Simulation summary

r2SCAN predicts that a random alloy of Fe0.5Mn0.5Pt (P4/mmm) (remark: One of its two starts of the spins gave no result, and may have been far lower, so its energies are only upper limits) has a mean nearest neighbour distances (Fe–Fe) of 2.83 Å, a mean nearest neighbour distances (Fe–Mn) of 2.83 Å, a mean nearest neighbour distances (Fe–Pt) of 2.68 Å, a mean nearest neighbour distances (Mn–Mn) of 2.82 Å and a mean nearest neighbour distances (Mn–Pt) of 2.70 Å.
r2SCAN predicts that a random solid solution of Nb₃Te₀.₅Pb₀.₅ (Pm-3n) has a mean nearest neighbour distances (Nb–Te) of 2.95 Å and a mean nearest neighbour distances (Nb–Pb) of 2.98 Å.
r2SCAN+rVV10 predicts that a random solid solution of Ti₀.₄₇₆Hf₀.₅₂₄Te₂ (P-3m1) has a mean nearest neighbour distances (Ti–Te) of 2.79 Å and a mean nearest neighbour distances (Hf–Te) of 2.86 Å.
r2SCAN predicts that a random solid solution of Ti₀.₇₅Zr₀.₂₅Si₂ (Cmcm) has a mean nearest neighbour distances (Ti–Si) of 2.69 Å and a mean nearest neighbour distances (Zr–Si) of 2.74 Å.
r2SCAN predicts that a random alloy of CaRu0.25Rh0.75O3 (Pnma) has a mean nearest neighbour distances (Ru–O) of 1.96 Å and a mean nearest neighbour distances (Rh–O) of 2.01 Å.
r2SCAN+rVV10 predicts that a random solid solution of Cu₀.₁Ag₀.₉GaTe₂ (I-42d) has a mean nearest neighbour distances (Cu–Te) of 2.59 Å and a mean nearest neighbour distances (Ag–Te) of 2.76 Å.
r2SCAN gives a random solid solution of CaZr₀.₂₅Rh₀.₇₅O₃ (Pnma) a mean nearest neighbour distances (Zr–O) of 2.07 Å and a mean nearest neighbour distances (Rh–O) of 2.01 Å.
r2SCAN gives a random solid solution of Al₀.₆₂₅Ti₀.₃₇₅N (P6₃mc) a mean nearest neighbour distances (Al–N) of 1.90 Å and a mean nearest neighbour distances (Ti–N) of 2.04 Å.
r2SCAN+rVV10 gives a random alloy of CdTe0.257S0.743 (F-43m) a mean nearest neighbour distances (Cd–Te) of 2.79 Å and a mean nearest neighbour distances (Cd–S) of 2.55 Å.
r2SCAN predicts that a random solid solution of GaN₀.₉₇₉Sb₀.₀₂₁ (P6₃mc) has a mean nearest neighbour distances (Ga–N) of 1.96 Å and a mean nearest neighbour distances (Ga–Sb) of 2.38 Å.
r2SCAN+U gives a random solid solution of NiW₀.₂₅Mo₀.₇₅O₄ (P2/c) a mean nearest neighbour distances (W–O) of 1.94 Å and a mean nearest neighbour distances (Mo–O) of 1.94 Å.
r2SCAN predicts that a random solid solution of Zr₂InN₀.₅C₀.₅ (P6₃/mmc) has a mean nearest neighbour distances (Zr–N) of 2.28 Å and a mean nearest neighbour distances (Zr–C) of 2.29 Å.
r2SCAN predicts that a random solid solution of Cu₂CdSn₀.₂₅Ge₀.₇₅Se₄ (I-42m) has a mean nearest neighbour distances (Sn–Se) of 2.57 Å and a mean nearest neighbour distances (Ge–Se) of 2.41 Å.
r2SCAN predicts that a random alloy of Cu2HgGe0.867Sn0.133S4 (I-42m) has a mean nearest neighbour distances (Ge–S) of 2.26 Å and a mean nearest neighbour distances (Sn–S) of 2.42 Å.
r2SCAN gives a random solid solution of La₃Ni₂Rh₂Ge₄ (Immm) a mean nearest neighbour distances (Ni–Ge) of 2.39 Å and a mean nearest neighbour distances (Rh–Ge) of 2.49 Å.
r2SCAN predicts that a random solid solution of Cu₃Sb₀.₂₅As₀.₇₅S₄ (I-42m) has a mean nearest neighbour distances (Sb–S) of 2.41 Å and a mean nearest neighbour distances (As–S) of 2.27 Å.
r2SCAN gives a random alloy of LaRh0.5Co1.5Ge2 (I4/mmm) a mean nearest neighbour distances (Rh–Ge) of 2.45 Å and a mean nearest neighbour distances (Co–Ge) of 2.37 Å.
r2SCAN+rVV10 gives a random solid solution of GeSeTe (Te content 37.5%) (Pnma) (remark: The semilocal gap was 0.10 eV narrower at other k-points than at the end members' valleys, so the gap is too wide by about that) a mean nearest neighbour distances (Ge–Se) of 2.57 Å and a mean nearest neighbour distances (Ge–Te) of 2.75 Å.
r2SCAN predicts that a random alloy of MgSiP0.5As1.5 (I-42d) has a mean nearest neighbour distances (Mg–P) of 2.56 Å, a mean nearest neighbour distances (Mg–As) of 2.61 Å, a mean nearest neighbour distances (Si–P) of 2.27 Å and a mean nearest neighbour distances (Si–As) of 2.35 Å.
r2SCAN predicts that a random solid solution of Cu₂Zn₀.₃₃₃Mg₀.₆₆₇SiSe₄ (Pmn2₁) has a mean nearest neighbour distances (Zn–Se) of 2.49 Å and a mean nearest neighbour distances (Mg–Se) of 2.58 Å.
r2SCAN gives a random solid solution of Fe₀.₇₅Mn₀.₂₅Pd (P4/mmm) a mean nearest neighbour distances (Fe–Fe) of 2.71 Å, a mean nearest neighbour distances (Fe–Mn) of 2.85 Å, a mean nearest neighbour distances (Fe–Pd) of 2.69 Å, a mean nearest neighbour distances (Mn–Mn) of 2.89 Å and a mean nearest neighbour distances (Mn–Pd) of 2.68 Å.
r2SCAN predicts that a random solid solution of (In₀.₈₇₅Gd₀.₁₂₅)₂O₃ (Ia-3) has a mean nearest neighbour distances (In–O) of 2.20 Å and a mean nearest neighbour distances (Gd–O) of 2.30 Å.
r2SCAN+U gives a random solid solution of BaMo₀.₇₅Sn₀.₂₅O₃ (P4/mmm) a mean nearest neighbour distances (Mo–O) of 2.05 Å and a mean nearest neighbour distances (Sn–O) of 2.06 Å.
r2SCAN gives a random solid solution of Ru₀.₅Re₀.₅ (P6₃/mmc) a mean nearest neighbour distances (Ru–Ru) of 2.70 Å, a mean nearest neighbour distances (Ru–Re) of 2.71 Å and a mean nearest neighbour distances (Re–Re) of 2.72 Å.